Calculated properties

| Compound | Space group | Method | Result | lab value |
|---|---|---|---|---|
| AlZrSb | P4/nmm | r2SCAN+rVV10 | magnetic moment per atom 0.00 μB/atom | - |
| MoSi2-type PdTi2 | I4/mmm | r²SCAN | magnetic moment per atom 0.00 μB/atom | - |
| H-Si(NH)-O-Si-H dimer at ε = −1% | - | VASP (PBE, half hole) | Si 2p binding energy shift of the left atom 1.29 eV; Si(2p) core-electron binding energy shift at the right atom 1.16 eV | - |
| InTaN2 | P-6m2 | r²SCAN | theoretical density 9.70 g/cc; cohesive energy of the solid 5.51 eV per atom; Fermi-level density of states 0.561 per eV per atom | - |
| TiS2 | Immm | PBE | magnetic moment per atom 0.00 μB/atom | - |
| YRhZn | Pnma | r2SCAN+rVV10 | ΔH_f -0.74 eV per atom | - |
| (001) BiGa4Ir5 surface | P4/mmm | r²SCAN | surface energy γ 0.01 J m-2 | - |
| HgAg10Sb | C2 | PBEsol | theoretical density 10.86 g/cc; Fermi-level density of states 0.29 per eV per atom | - |
| ThZn2Ge4O12 | P4/nbm | r²SCAN | magnetic moment per atom 0.00 μB/atom | - |
| ThSiTe | P-3m1 | r2SCAN+rVV10 | theoretical density 7.47 g/cc; E_hull (compound itself excluded from the hull) 69 meV/atom; cohesive energy of the solid 5.57 eV per atom; Fermi-level density of states 0.30 per eV per atom | ThSiTe (tetragonal, P4/nmm): density 7.97 g/cm³ (powder, directly measured) |
| alpha-Pb3V2O8 | C2 | r²SCAN | ΔH_f -2.08 eV per atom | Pb3V2O8 (P21/c): formation enthalpy -2374 kJ/mol (298 K) |
| costibite cobalt sulfoantimonide | - | r2SCAN+rVV10 | ΔH_f -0.39 eV per atom | - |